DFT results

With optB86b-vdW, we obtain for CoN in F-43m a density of states within about 0.4 eV of the Fermi level of 0.722 states/eV per atom.